Simulation summary

Formula & Space group & Theory & Result \\
\hline
SrTiH$_{4}$ & No. 166 & r²SCAN & DOS within ~0.2 eV of E$_{F}$ 0.336 states/eV per atom \\
CaInBr$_{6}$ & No. 225 & r²SCAN & DOS within ~0.2 eV of E$_{F}$ 1.063 states/eV per atom; polycrystalline shear modulus in the Voigt-Reuss-Hill approximation 7.39 GPa; polycrystalline Young's modulus (Hill) 20.01 GPa; second-order elastic constant C$_{11}$ 55.79 GPa; second-order elastic constant C$_{12}$ 6.17 GPa; second-order elastic constant C$_{44}$ 2.24 GPa \\